Computed values

With r2SCAN meta-GGA, we obtain for HfRhGe (space group P-62m, hexagonal) (pressure: 2 GPa) a density of states within about 0.2 eV of the Fermi energy of 0.569 states/eV per atom.